Calculated properties

## boron subarsenide (B6As) (space group R-3m), P-on-As substitution (P_As), growth conditions most conducive to defect formation
r2SCAN with HSE06 band edges results
E_f(q = 0, E_F = E_VBM): 0.06 eV

## rutile tin(IV) oxide (space group P42/mnm), Au-on-Sn substitution (Au_Sn)
HSE06 results
remark: further charges may be stable
300 K emission peak width (FWHM) for capture of a VBM hole by the 0 charge state: 0.68 eV